DFT results

crystal, space group, method, result
hexagonal Zr7Pt3, P6_3mc, r²SCAN, elastic constant (C11) 163 GPa; elastic constant (C12) 93.0 GPa; elastic constant (C13) 92.1 GPa; elastic constant (C33) 148 GPa; elastic constant (C44) 36.7 GPa
hexagonal Ta2Fe3Ir, P6_3/mmc, r²SCAN, elastic constant (C11) 324 GPa; elastic constant (C12) 150 GPa; elastic constant (C13) 140 GPa; elastic constant (C33) 390 GPa; elastic constant (C44) 75.1 GPa
SbN2Te2, C2/m, r²SCAN+rVV10, elastic constant (C11) 45.7 GPa; elastic constant (C12) 22.0 GPa; elastic constant (C13) 3.5 GPa; elastic constant (C22) 44.1 GPa; elastic constant (C23) 3.6 GPa; elastic constant (C33) 11.0 GPa
tetragonal MnGaRuO6, P4_2nm, r²SCAN+U, elastic constant (C11) 276 GPa; elastic constant (C12) 222 GPa; elastic constant (C13) 159 GPa; elastic constant (C33) 477 GPa; elastic constant (C44) 126 GPa; elastic constant (C66) 211 GPa